Computed values

Compound; Space group; Case; Method; Remark; Energy of substitution [eV]
AlPtHf; No. 190; zirconium at the hafnium position, substituted fraction x = 1/12; r2SCAN; -; -0.08
In₇As₅Sb₂; No. 119; lead at the indium position (site 4 of 4), substituted fraction x = 1/14; SevenNet-l3i5 (machine-learned potential); -; 0.67
In₃Ni₃Mg₂; No. 193; germanium at the indium position, substituted fraction x = 1/12; LDA; doubtful: it includes the strain energy of another functional's geometry; -0.23
Al₂Sr₃Ge₄; No. 12; thallium at the aluminum position, substituted fraction x = 1/6; WC; doubtful: it includes the strain energy of another functional's geometry; 0.91
ordered InAs₀.₈₇₅Sb₀.₁₂₅; No. 146; nitrogen at the arsenic position (site 2 of 3), substituted fraction x = 1/14; LDA; doubtful: it includes the strain energy of another functional's geometry; 0.87
AlCuTe₂; No. 122; silver at the copper position, substituted fraction x = 1/8; HSE06; doubtful: it includes the strain energy of another functional's geometry; 0.16
chalcopyrite CuGaS2; I-42d; Sc substituting for Cu, 1 in 10; r2SCAN+rVV10; -; 0.18
ScRh3B4; P63/m; Y substituting for Sc, 1 in 4; LDA; doubtful: it includes the strain energy of another functional's geometry; 0.75
HfY₂CaAs₄; No. 10; vanadium at the hafnium position, substituted fraction x = 1/4; vdW-DF2; doubtful: it includes the strain energy of another functional's geometry; 2.25
SnGe₂Te₃; No. 8; carbon at the germanium position (site 4 of 4), substituted fraction x = 1/12; PBEsol; -; 4.19
fluorite CaF₂; -; zinc at the calcium position, substituted fraction x = 1/8; PBEsol; -; 5.53
orthorhombic RuB₂; -; magnesium at the ruthenium position, substituted fraction x = 1/8; SevenNet-l3i5 (machine-learned potential); -; 1.25